Computed values

HSE06 gives SrLaN₄ in C2, no. 5 an electronic DOS in a window of about ±0.2 eV centered on the Fermi energy of 0.370 states/eV per atom. LDA (VWN) gives SrPdZn₂ in R3m, no. 160 an electronic DOS in a window of about ±0.2 eV centered on the Fermi energy of 0.477 states/eV per atom and a Fermi velocity averaged over the Fermi surface of 6.665 10⁵ m/s. LAK gives ordered Ge₀.₂₅Si₀.₇₅ in R3̄, no. 148 an electronic DOS in a window of about ±0.2 eV centered on the Fermi energy of 0.033 states/eV per atom. LDA gives SrCr₂C₂ in I4/mmm, no. 139 (+1% biaxial strain in the (001) plane) an electronic DOS in a window of about ±0.2 eV centered on the Fermi energy of 0.866 states/eV per atom, a highest spin moment of any atom of 0.000 μB, an elastic strain energy of 2.053 meV/atom and an average of the two in-plane principal stresses (tension taken as positive) of 2.860 GPa. r²SCAN-L gives BaAg₂GaSn in Imm2, no. 44 an electronic DOS in a window of about ±0.2 eV centered on the Fermi energy of 0.442 states/eV per atom. GGA-PBEsol predicts that ZnLaAg2 in R-3m has an electronic DOS in a window of about ±0.2 eV centered on the Fermi energy of 0.715 states/eV per atom, a Fermi velocity averaged over the Fermi surface of 4.918 10⁵ m/s, a G_Hill of 25.40 GPa, a Hill Young's modulus E_H of 68.02 GPa, an elastic modulus C11 of 121.6 GPa and an elastic modulus C12 of 63.83 GPa. HISS predicts that Ta₅Mo in C2/m, no. 12 (on the lattice of V5Mo) (remark: doubtful: it relaxed to a cell whose proportions differ from the given one's by over 8%) has an electronic DOS in a window of about ±0.2 eV centered on the Fermi energy of 0.598 states/eV per atom. LDA (VWN) predicts that Ba₂Au₂Sn in Immm, no. 71 has an electronic DOS in a window of about ±0.2 eV centered on the Fermi energy of 0.366 states/eV per atom. GGA-PBEsol predicts that SiPdGe in P6̄2m, no. 189 has an electronic DOS in a window of about ±0.2 eV centered on the Fermi energy of 0.475 states/eV per atom. r²SCAN+SOC gives PdNiO₂ in R3̄m, no. 166 (+1% biaxial strain in the (0001) plane, other dimensions held) an electronic DOS in a window of about ±0.2 eV centered on the Fermi energy of 0.599 states/eV per atom, a Fermi velocity averaged over the Fermi surface of 3.020 10⁵ m/s, an elastic strain energy of 2.670 meV/atom and an average of the two in-plane principal stresses (tension taken as positive) of 3.927 GPa. r²SCAN gives rhombohedral Bi in R3̄m, no. 166 (-0.8% biaxial strain in the (11-20) plane) an electronic DOS in a window of about ±0.2 eV centered on the Fermi energy of 0.070 states/eV per atom, an elastic strain energy of 0.703 meV/atom and an average of the two in-plane principal stresses (tension taken as positive) of -0.411 GPa. HISS gives Ta₂VB₄ in Immm, no. 71 an electronic DOS in a window of about ±0.2 eV centered on the Fermi energy of 0.253 states/eV per atom. LDA predicts that rock-salt InP in Fm3̄m, no. 225 (+0.5% biaxial strain in the (110) plane) has an electronic DOS in a window of about ±0.2 eV centered on the Fermi energy of 0.519 states/eV per atom, a Fermi velocity averaged over the Fermi surface of 7.816 10⁵ m/s, an elastic strain energy of 0.452 meV/atom and an average of the two in-plane principal stresses (tension taken as positive) of 0.815 GPa. WC gives La3Cd2 in I4/mmm an electronic DOS in a window of about ±0.2 eV centered on the Fermi energy of 1.336 states/eV per atom. MN15-L predicts that V2Al3 in C2/m has an electronic DOS in a window of about ±0.2 eV centered on the Fermi energy of 0.322 states/eV per atom. optB88-vdW gives MgCuAl in Imma, no. 74 an electronic DOS in a window of about ±0.2 eV centered on the Fermi energy of 0.249 states/eV per atom. vdW-DF-cx gives VGa in Cmmm an electronic DOS in a window of about ±0.2 eV centered on the Fermi energy of 0.724 states/eV per atom, a Fermi velocity averaged over the Fermi surface of 3.978 10⁵ m/s, a G_Hill of 59.90 GPa, a Hill Young's modulus E_H of 159.5 GPa, a VRH Poisson's ratio of 0.332 and a longitudinal sound speed in the polycrystalline material of 5.716 km/s. r²SCAN gives Y₂InS in R3̄m, no. 166 an electronic DOS in a window of about ±0.2 eV centered on the Fermi energy of 0.453 states/eV per atom, a direction-averaged Drude plasma frequency of 3.733 eV, a Drude plasma frequency for light polarized in the basal plane of 3.956 eV, a Drude plasma energy ħω_p along the c axis of 3.241 eV, an orientation-averaged ρλ product of 19.97 10⁻¹⁶ Ω m² and a bulk resistivity × MFP, basal plane of 18.45 10⁻¹⁶ Ω m². LDA predicts that CaYSi₂ in Amm2, no. 38 has an electronic DOS in a window of about ±0.2 eV centered on the Fermi energy of 0.577 states/eV per atom and a Fermi velocity averaged over the Fermi surface of 3.379 10⁵ m/s. HSE06 predicts that YAg₂Zn₂ in I4/mmm, no. 139 (+2.4% biaxial strain in the (110) plane, other dimensions held) has an electronic DOS in a window of about ±0.2 eV centered on the Fermi energy of 0.461 states/eV per atom, an elastic strain energy of 12.14 meV/atom and an average of the two in-plane principal stresses (tension taken as positive) of 3.815 GPa. HISS predicts that infinite-layer SrCuO₂ (+1.2% uniaxial strain along [110]) has an electronic DOS in a window of about ±0.2 eV centered on the Fermi energy of 0.136 states/eV per atom. GGA-PBEsol gives V₃W₅ in Im3̄m, no. 229 an electronic DOS in a window of about ±0.2 eV centered on the Fermi energy of 0.538 states/eV per atom, a G_Hill of 116.0 GPa, a Hill Young's modulus E_H of 305.8 GPa, an elastic modulus C11 of 473.0 GPa, an elastic modulus C12 of 185.2 GPa and an elastic modulus C44 of 100.3 GPa. GGA-PBEsol gives W₅Ag in Cmmm, no. 65 an electronic DOS in a window of about ±0.2 eV centered on the Fermi energy of 0.897 states/eV per atom. AM05 predicts that Ga₅N₃P₂ in R3m, no. 160 has an electronic DOS in a window of about ±0.2 eV centered on the Fermi energy of 0.048 states/eV per atom.